Calculated properties

According to GGA-PBE, a neutral S vacancy in 1T-NbS2 [P-3m1] (under +1% of biaxial strain in the (0001) plane, 27-atom cell) has a DOS near EF (about ±0.4 eV) of 0.432 states/eV per atom.
At the r²SCAN level, Ba2 Hf1 O6 Pb1 [Fm-3m] shows a unit cell dimension a of 8.446 Å.
According to PW91, the Pb3 S2 Se1 (100) surface [C2/m] (6.4 Å thick) has an IP of 4.45 eV.
According to GGA-PBEsol, a neutral In vacancy in Zr2InC MAX phase [P63/mmc] (32-atom cell, from the pure elements) has a defect formation energy of 2.75 eV.
According to r²SCAN+rVV10, Ge4 S1 Se1 Te2 [Pm] (remark: doubtful: the cell and its end members may not have kept one structure) has an energy relative to the composition-weighted average of Ge4SSe3 and Ge4STe3 in their Pm forms of 13.26 meV atom⁻¹.
At the GGA-PBE level, Al1 As3 In2 [I-4m2] shows a V/N of 27.3 A^3/atom.
According to rVV10, a neutral Te antisite on the Se site in Cd1 Hg1 Se1 Te1 [R3m] (28-site supercell, all Δμ = 0 relative to the elemental phases) (remark: doubtful: it includes the strain energy of another functional's geometry) has a defect formation energy of 0.18 eV.
According to GGA-PBE, Al1 As1 Ga5 Sb5 [Cm] has a shear modulus (VRH average) of 29.24 GPa, a VRH Young's modulus of 72.68 GPa, a νH of 0.243 and a HV (empirical estimate) of 4.416 GPa.
At the GGA-PBEsol level, Rh-site Au in Al4 Cu1 Rh1 [I422] (substituted fraction x = 1/4) shows a DOS near EF (about ±0.4 eV) of 0.390 states/eV per atom.
According to MACE-MPA-0 (machine-learned potential), Al6 Ga4 In1 N12 Sc1 [P1] has a polycrystalline shear wave velocity of 4.514 km s⁻¹ and an elastic-constant Debye temperature TD of 658.7 K.
According to GGA-PBEsol, Fe1 Ni1 [R-3m] has a magnetization M of 1.57 μB per atom. In experiments on Fe0.5Ni0.5 (alloy, Fm-3m), the saturation moment per atom is 1.56 μB (single crystal, 300 K, disordered, volume magnetization).
At the GGA-PBE level, the Mo3 W2 (100) surface [C2/m] (19.2 Å thick) shows a DOS near EF (about ±0.2 eV) of 0.669 states/eV per atom.